When N diffusion along the (10-13)[1-210] symmetric tilt grain boundary in hcp Ru is calculated with DFT (r2SCAN) (remark: this method missed its lab check), the activation energy for migration of interstitial N along [1-210] is 1.35 eV and the activation energy for migration of interstitial N along [30-3-2] is 2.21 eV.

When nitrogen grain-boundary diffusion along the CSL Σ5 (210)[001] symmetric tilt boundary in face-centred cubic iridium is calculated with DFT (r2SCAN) (remark: this method missed its lab check), the activation energy for migration of interstitial N along [001] is 0.68 eV and the activation energy for migration of interstitial N along [1-20] is 1.26 eV.

When grain-boundary diffusion of N along the Σ11 (113)[1-10] symmetric tilt boundary of fcc Cu is calculated with RPBE (remark: the same calculation in r2SCAN missed its lab check), the activation energy for migration of interstitial N along [1-10] is 0.83 eV and the activation energy for migration of interstitial N along [33-2] is 1.01 eV.